Calculated properties

With PET-OMat-S (machine-learned potential), we obtain for CaNi<sub>2</sub>SiAs (I4mm, No. 107) a formation energy from the elements of -0.67 eV per atom. Calculations on Ta on the Nb site (Ta<sub>Nb</sub>) in Nb-Pt-Pd compound NbPt<sub>5</sub>Pd<sub>2</sub> (I4/mmm, No. 139) (1 in 5) with r2SCAN yield an energy of substitution of -0.26 eV. With rVV10, we obtain for a neutral Au antisite on the Rh site (Au<sub>Rh</sub>) in Y-Rh-Au-In compound Y<sub>3</sub>Rh<sub>2</sub>AuIn<sub>3</sub> (P31m, No. 157) (27-atom cell) a density of states within about 0.4 eV of the Fermi energy of 0.625 states/eV per atom. Calculations on Cu on the Li site (Cu<sub>Li</sub>) (site 2 of 2) in Föppl-structure LiO (25% Cu) with r2SCAN yield a net magnetic moment of the simulation cell (spin only) of 2 μB and a maximum site-projected spin moment of 0.790 μB.